Computed values

Within r²SCAN, Hf on Ni's site at the antiphase boundary on (110) in NiAl (space group Pm-3m) (with a shift of 1/2[1-11], after sliding sideways from the ideal structure) is found to have a d$_{NN}$(Hf), site closest to fault plane of 2.566 Å, a hafnium Bader net charge away from the fault (bulk-like site) of 0.84 e, a nearest-neighbor distance of Hf far from the fault of 2.668 Å and a relaxation volume far from the fault of 16.0 Å³.
Within PBEsol, Hf_Ir at the 1/2⟨110⟩ edge dislocation in Ir (space group Fm$\bar{3}$m, #225) (Burgers vector b = 1/2⟨110⟩, ξ = ⟨112⟩, glide on (111), linear defect density of 1 per 9.4 Å) is found to have a shortest bond length of Hf at the dislocation core of 2.66 Å, a Löwdin atomic charge of Hf at the dislocation core of -0.01 e, a distance from the dislocation core center to the most stable site of 3.4 Å and an excess Voronoi cell volume at its preferred segregation site in the solute-free core of 8.3 %.